Calculated properties

W2CoPt5 (Amm2) by PBEsol => reflectance R at λ = 589 nm 61.24 %, n(589 nm) 4.337, optical extinction coefficient at a wavelength of 589 nm 4.034, n(193 nm) 1.399, optical extinction coefficient at a wavelength of 193 nm 2.145
BaGaPd(1 1 0) slab (#198), 9.6-Å-thick slab by HSE06 => work function φ 2.2 eV